First-principles data

According to DFT (PBEsol), Ag3Cu2PdSn2 in Pm ((100) plane strained biaxially by +0.5%) has a density of states N(E) averaged over approximately EF ± 0.2 eV of 0.317 states/eV per atom, a ΔE vs. the undeformed cell of 0.319 meV per atom and an average of the two in-plane principal stresses (tension taken as positive) of 0.749 GPa. At the DFT-LDA level, AlO6Sc2Y in P-6m2 shows a CBM effective mass of 0.61 m_e.